DFT results

GGA-PBEsol predicts that a Vac_Y^{×} center (12-fold site) in Y6RuSb2 in P-62m (simulation box of 27 atoms) has an average DOS within approximately ±0.4 eV of the Fermi level of 1.005 states/eV per atom. DFT-LDA predicts that α-Sn in Fd-3m has an average DOS within approximately ±0.4 eV of the Fermi level of 0.090 states/eV per atom. r²SCAN gives a neutral Co vacancy in NbRuCoNi in Pmmm (32-atom cell) an average DOS within approximately ±0.4 eV of the Fermi level of 0.665 states/eV per atom, a spin polarisation near the Fermi level of -26.67 %, a total spin magnetic moment of the cell of 9.864 Bohr magnetons and a highest spin moment of any atom of 1.446 Bohr magnetons. vdW-DF2 gives a Ga_Sn center (8-fold site) in Ni6Cu4Sn3Bi in Cm (1 out of 9) an average DOS within approximately ±0.4 eV of the Fermi level of 0.525 states/eV per atom. GGA-PBEsol predicts that a P_S center in Pd3S in Cmcm (doped with 6.25% phosphorus) has an average DOS within approximately ±0.4 eV of the Fermi level of 0.577 states/eV per atom. HSE gives a Vac_Au^{×} center (site 1 of 3) in Sr2Au4Ge3As in P-4m2 (simulation box of 30 atoms) an average DOS within approximately ±0.4 eV of the Fermi level of 0.335 states/eV per atom. DFT-LDA gives Ga2Al4N3As3 in P3m1 an average DOS within approximately ±0.4 eV of the Fermi level of 0.092 states/eV per atom. GGA-PBEsol predicts that Hf2Zr2CN in Cmmm has an average DOS within approximately ±0.4 eV of the Fermi level of 0.547 states/eV per atom. HISS predicts that VMo2 in Cmcm has an average DOS within approximately ±0.4 eV of the Fermi level of 0.470 states/eV per atom. GGA-PBEsol gives a Ge_Si center in Mg2Pd3Si in R-3m (1 out of 4) an average DOS within approximately ±0.4 eV of the Fermi level of 0.262 states/eV per atom. r²SCAN predicts that a Vac_Ba^{×} center (site 1 of 2) in Ba3FeTa2O9 in P-3m1 (simulation box of 30 atoms) has an average DOS within approximately ±0.4 eV of the Fermi level of 0.000 states/eV per atom, a total spin magnetic moment of the cell of 10 Bohr magnetons and a highest spin moment of any atom of 4.022 Bohr magnetons. r2SCAN+SOC predicts that Sn2Si7C in R3m has an average DOS within approximately ±0.4 eV of the Fermi level of 0.103 states/eV per atom. r²SCAN gives a Vac_Pt^{×} center (site 1 of 5) in WPt14Pd in P4/mmm (simulation box of 32 atoms) an average DOS within approximately ±0.4 eV of the Fermi level of 1.150 states/eV per atom. MS0 gives TiAuAlGa in Pmmm an average DOS within approximately ±0.4 eV of the Fermi level of 0.459 states/eV per atom. HSE predicts that Mn substituting for Cr in Cr2Rh in Fd-3m (1 in 16) has an average DOS within approximately ±0.4 eV of the Fermi level of 0.561 states/eV per atom. HISS predicts that Ti2C in Fd-3m has an average DOS within approximately ±0.4 eV of the Fermi level of 0.343 states/eV per atom.